rhombohedral Na4CePu3S8 (space group #166) by r2SCAN → mean Bader basin volume (Na) 9.6 Å³, mean Bader basin volume (Ce) 20.0 Å³, mean Bader basin volume (Pu) 20.6 Å³, mean Bader basin volume (S) 33.2 Å³
high-pressure hexagonal Li2CO3 by r2SCAN → mean Bader basin volume (Li) 3.0 Å³, mean Bader basin volume (C) 2.6 Å³, mean Bader basin volume (O) 13.2 Å³
monoclinic CsTl2BS3 (space group #11) by r²SCAN+rVV10 → mean Bader basin volume (Cs) 34.8 Å³, mean Bader basin volume (Tl) 31.3 Å³, mean Bader basin volume (B) 4.2 Å³, mean Bader basin volume (S) 30.3 Å³
orthorhombic Ba2FeAs2 (space group #72) by r²SCAN+rVV10 → mean Bader basin volume (Ba) 29.5 Å³, mean Bader basin volume (Fe) 14.0 Å³, mean Bader basin volume (As) 37.6 Å³
orthorhombic CaMgPt (space group #62) by r2SCAN → mean Bader basin volume (Ca) 14.2 Å³, mean Bader basin volume (Mg) 7.5 Å³, mean Bader basin volume (Pt) 43.1 Å³
Li2Tl2PuS4 (space group C2/m) by r2SCAN → mean Bader basin volume (Li) 3.4 Å³, mean Bader basin volume (Tl) 30.6 Å³, mean Bader basin volume (Pu) 18.8 Å³, mean Bader basin volume (S) 30.7 Å³
trigonal Y2Rh12P7 (space group #147) by r2SCAN → mean Bader basin volume (Y) 13.7 Å³, mean Bader basin volume (Rh) 15.2 Å³, mean Bader basin volume (P) 13.2 Å³
rhombohedral MgPd2Zn2Ga2 (space group #166) by r2SCAN → mean Bader basin volume (Mg) 5.5 Å³, mean Bader basin volume (Pd) 21.0 Å³, mean Bader basin volume (Zn) 14.5 Å³, mean Bader basin volume (Ga) 16.5 Å³
monoclinic Zr4Nb2C3P3 (space group #15) by r2SCAN → mean Bader basin volume (Zr) 12.3 Å³, mean Bader basin volume (Nb) 12.8 Å³, mean Bader basin volume (C) 14.1 Å³, mean Bader basin volume (P) 20.9 Å³
triclinic C15H16ClN3O4 (space group #2) by r²SCAN+rVV10 → mean Bader basin volume (C) 10.3 Å³, mean Bader basin volume (H) 6.0 Å³, mean Bader basin volume (O) 17.2 Å³, mean Bader basin volume (N) 12.4 Å³, mean Bader basin volume (Cl) 5.5 Å³
trigonal MnFe5Ge3 (space group #162) by r2SCAN → mean Bader basin volume (Mn) 11.0 Å³, mean Bader basin volume (Fe) 11.4 Å³, mean Bader basin volume (Ge) 15.1 Å³
orthorhombic RhPO4 (space group #74) by r2SCAN → mean Bader basin volume (Rh) 11.9 Å³, mean Bader basin volume (P) 2.9 Å³, mean Bader basin volume (O) 13.7 Å³